Simulation summary

Within r2SCAN, Ca2Cu2Ga in C2/m is found to have a lattice constant a of 6.844 Å, a lattice constant b of 8.961 Å, a lattice constant c of 4.274 Å, a density of 4.488 g/cm³, a mean distance to the nearest neighbour of 2.736 Å and a mean distance from Cu to its 10 nearest neighbours of 2.875 Å. Within r2SCAN, trigonal W2Al in #164 is found to have a lattice constant a of 4.438 Å, a lattice constant c of 2.724 Å, a density of 14.11 g/cm³ and a mean distance to the nearest neighbour of 2.683 Å. Within r2SCAN, TaNb5AsP5 in Imm2 is found to have a lattice constant a of 3.349 Å, a lattice constant b of 3.358 Å, a lattice constant c of 34.58 Å, a density of 7.475 g/cm³ and a mean distance to the nearest neighbour of 2.544 Å. monoclinic MgSe in #8 was studied in r2SCAN, where its lattice constant a equals 7.302 Å, its lattice constant b equals 4.217 Å, its lattice constant c equals 10.53 Å, its density equals 3.261 g/cm³, its mean distance to the nearest neighbour equals 2.574 Å and its mean distance from Mg to its 4 nearest neighbours equals 2.575 Å. In experiments on MgSe (rock salt, Fm-3m), the density is 4.2 g/cm³. Within r2SCAN, orthorhombic In2S in #63 (-1.5% equibiaxial strain in (001)) is found to have a lattice constant a of 3.896 Å, a lattice constant b of 12.42 Å, a lattice constant c of 5.972 Å, a density of 6.015 g/cm³, a mean distance to the nearest neighbour of 2.728 Å and a shortest distance from S to its first shell of neighbours of 2.693 Å. Measurements on unstrained In2S (phase not stated) find a density of 5.87 g/cm³. Within r2SCAN, monoclinic ordered Sc0.375In0.375Ga0.25N in #10 (+1.2% equibiaxial strain in (010)) is found to have a lattice constant a of 5.547 Å, a lattice constant b of 6.332 Å, a lattice constant c of 5.611 Å, a density of 6.548 g/cm³, a mean distance to the nearest neighbour of 2.217 Å and a shortest distance from Sc to its first shell of neighbours of 2.211 Å. hexagonal YSeF in #186 was studied in r2SCAN, where its lattice constant a equals 4.008 Å, its lattice constant c equals 9.032 Å, its density equals 4.940 g/cm³ and its mean distance to the nearest neighbour equals 2.525 Å. wurtzite BeO in #186 (uniaxial [11-20] strain of +1%) was studied in r2SCAN, where its lattice constant a equals 2.696 Å, its lattice constant c equals 4.370 Å, its density equals 3.001 g/cm³, its mean distance to the nearest neighbour equals 1.645 Å, its shortest distance from Be to its first shell of neighbours equals 1.645 Å and its longest distance from Be to its first shell of neighbours equals 1.653 Å. As measured, unstrained BeO (P63mc) has a density of 3.008 g/cm³ (298 K). As measured, unstrained BeO (hexagonal, P63mc) has a = 2.69, c = 4.37 Å.